compound, symmetry, case, functional, BEEF-vdW energy relative to the mixture of competing phases [meV atom⁻¹]
Fe2Co6H, #225, compare: mixture, BEEF-vdW against the same mixture relaxed again, 82
DyTcB2, #62, compare: mixture, BEEF-vdW against the same mixture relaxed again, -31